{"formula": "TaPb2BiO6", "sg": "Fm-3m", "xc": "DFT-r2SCAN", "harmonic average of the effective mass of holes over crystal directions [m_0]": 0.345}
{"formula": "MoGeSi", "sg": "I4mm", "case": "+1.5% uniaxial strain along [001]", "xc": "DFT-PBEsol", "density of states within about 0.2 eV of the Fermi energy [states/eV per atom]": 0.157, "⟨v_F⟩ [10⁵ m/s]": 4.374, "energy relative to the unstrained structure [meV/atom]": 3.668, "axial stress under uniaxial loading (tensile positive) [GPa]": 5.466}
{"formula": "WHf", "sg": "R-3m", "xc": "MS2", "density of states within about 0.2 eV of the Fermi energy [states/eV per atom]": 1.318, "⟨v_F⟩ [10⁵ m/s]": 4.624}
{"formula": "Ge2P2Te", "case": "sheet, -1.2% biaxial strain in its plane", "xc": "MACE-MPA-0 (machine-learned potential)", "lowest zone-center optical phonon frequency (negative if imaginary) [cm⁻¹]": 20.70}
{"formula": "InBN2", "sg": "P-4m2", "xc": "HSE06@PBE", "calculated min. direct gap [eV]": 1.799}
{"formula": "Al6CuAuHf4", "sg": "C2/m", "xc": "DFT-PBE", "density of states within about 0.4 eV of the Fermi energy [states/eV per atom]": 0.640}
{"formula": "ordered NbS1.5Se0.5", "sg": "P3m1", "xc": "DFT-PBE", "density of states within about 0.2 eV of the Fermi energy [states/eV per atom]": 0.859}
{"formula": "RuFe3Tm2Ge4", "sg": "P-4m2", "xc": "DFT-PBE", "cell volume per atom [A^3/atom]": 16.4}